Formula & Case & Functional & Remark & Result \\
\hline
amorphous Al2O3 with 7.2×10¹⁴ F atoms/cm² & reaction Al(HCOO)* + 2 F* → Al vacancy + AlF2(HCOO)(g) at a top Al atom (originally bonded to 2 O and 2 F), 1.11 nm² cell & RPBE//r2SCAN+rVV10 & not checked against measurements; one patch of a glass that a learned potential made; the surface is metastable, as it has a lower form & desorption energy of the etching product 1.67 eV \\
amorphous InGaZnO4 (cooled at 270 K/ps) & Zn atom (bonded to 4 O; 3.06 Å from the defect) at interstitial H (charge -1; as H on metal; nearest metals In at 1.8 Å, In at 2.8 Å, Zn at 3.1 Å, Ga at 3.1 Å and Zn at 3.3 Å) & LAK on r2SCAN geometries & such values missed their lab check; a learned potential made the glass; usually not the lowest form at this charge & ⁶⁷Zn quadrupole coupling constant (C_Q) 41.6 MHz \\
GaEt3 adsorbed on bare W(110) & coverage 0.88 per nm², reacted: split into GaC4H10 (on W) and C2H5 (on W), 1 Ga-C bond opened & vdW-DF2 & the same calculation in r2SCAN+rVV10 missed its lab check; other products may be lower & adsorption energy with surface reaction, referenced to the gas-phase molecule (exothermic negative) -1.67 eV \\
6-atom Pt nucleus on an Ag(111) substrate & unreacted with the surface & r2SCAN+rVV10 & this method missed its lab check & energy of the heaped or upright form less the flat-lying form 1.28 eV \\